We ran rev-vdW-DF2 on a neutral Zn-on-Sr antisite (ZnSr) (7-fold site) in Sr3Zn3Al in P-1 (28-atom supercell, elemental reference states) (remark: doubtful: it includes the strain energy of another functional's geometry) and found that its defect formation energy is 0.9 eV. When a neutral Ba-on-La antisite (BaLa) in BaLa2Se3 in P-3m1 (24-atom supercell, elemental reference states) is calculated with DFT-LDA (remark: doubtful: it includes the strain energy of another functional's geometry), the defect formation energy is -0.1 eV. We ran DFT (PBEsol) on the (010) CsThS2F surface in P21/m (d_slab = 8.4 Å) and found that its E_vac − E_CBM is 2.2 eV. We ran HSE06 hybrid DFT on a neutral native Ga interstitial (Ga_i) in Ga2SSe2 in I41md (calculated in a cell of 50 atoms) and found that its calculated widest DOS gap near the Fermi level EF is 2.770 eV and its calculated energy separation between the highest filled and lowest empty states is 0.000 eV. We ran rev-vdW-DF2 on a neutral Sb vacancy defect (VSb) in YNi4Sb2 in P42/mnm (28-atom supercell, elemental reference states) (remark: doubtful: it includes the strain energy of another functional's geometry) and found that its defect formation energy is 2.0 eV. We ran rVV10 on a sheet of copper sulfate in P21/m (1-layer) (remark: not the ground state) and found that its cleavage energy Ecl is 0.3 J/m^2. We ran SG4 on a Nb-on-W substitution (NbW) (site 5 of 5) in W5MoN6 in P3m1 (site fraction 1/20) (remark: doubtful: it includes the strain energy of another functional's geometry) and found that its substitutional energy is -1.0 eV. We ran r2SCAN meta-GGA on ordered Mg0.5Cd0.25Hg0.25Te0.5Se0.5 in P1 and found that its average nearest-neighbor distance around Se (CN = 4) is 2.638 angstrom. When the (100) B19′ NiTi surface (d_slab = 5.6 Å) is calculated with DFT-LDA (remark: doubtful: it includes the strain energy of another functional's geometry), the surface formation energy is 2.5 J/m^2. We ran r2SCAN meta-GGA on the (11-20) surface of Ti4InSbN2 in P-6m2 (7.9 Å film) and found that its work function φ is 3.7 eV. We ran MACE-MPA-0 (machine-learned potential) on the (11-20) Ti3InS6 surface in R-3 (d_slab = 11.6 Å) and found that its surface formation energy is 0.4 J/m^2. We ran r2SCAN meta-GGA on a Bi-on-Cu substitution (BiCu) in chalcopyrite copper indium telluride (site fraction 1/8) and found that its unit cell dimension a is 6.316 angstrom, its unit-cell edge length c is 12.81 angstrom, its avg. dopant–NN distance (4 neighbors) is 3.058 angstrom and its change in cell volume per atom is 5.340 %. We ran DFT (PBEsol) on Bi substituting for Se in Be3ZnSe4 in P-43m (1 in 32) and found that its substitutional energy is 3.6 eV. When the (100) Ti2Si surface in I4/mcm (d_slab = 15.2 Å) is calculated with HSE12s, the work function φ is 2.8 eV. We ran PBEsol+DMFT on Cr4BiSe8 in R-3m and found that its highest long-lived on-site d-electron moment in the paramagnetic (PM) phase is 3.176 Bohr magnetons and its max. instantaneous d moment is 3.414 Bohr magnetons. When AuGaSe2 in I-42m is calculated with DFT (PBEsol), the electron effective mass is 0.46 m₀.